Calculated properties

| Crystal | Space group | Method | ΔE$_f$ [eV/atom] |
|---|---|---|---|
| monoclinic C3 Pb1 Si3 Sn1 | Pm | PET-OMAD-S (machine-learned potential) | 0.43 |